Calculated properties

Q: What does OFR2 give for Ba2CaRuFe2O9 (P-3m1, no. 164) (remark: doubtful: it includes the strain energy of another functional's geometry)?
A: The energy of mixing from Ba3RuFe2O9 and Ca3RuFe2O9 in the P-3m1 structure is 9.397 meV/atom.

Task: estimate the SevenNet-0 (machine-learned potential) result for BaCa2RuFe2O9 (P3m1) (remark: doubtful: the cell and its end members may not have kept one structure).
Answer: energy of mixing from Ba3RuFe2O9 and Ca3RuFe2O9 in the P-3m1 structure 3.468 meV/atom